PET-OMat-S (machine-learned potential) run on CoNiGeSi (P2_1, monoclinic), (100) slab, thickness t = 4.5 Å finished: γ_surf = 1.3 J/m²
PBE+D3(BJ) run on InGaPSb (P3m1, trigonal), (11-20) slab, thickness t = 4.3 Å (remark: doubtful: it includes the strain energy of another functional's geometry) finished: γ_surf = 0.4 J/m²
PBE+D3(BJ) run on wurtzite CuCl (P6_3mc, hexagonal), (11-20) slab, thickness t = 3.7 Å (remark: doubtful: it includes the strain energy of another functional's geometry) finished: γ_surf = 0.3 J/m²
rigid-ion Morse (force field) run on MgZnO2 (Cmmm, orthorhombic), (010) slab, thickness t = 11.8 Å finished: γ_surf = 2.9 J/m²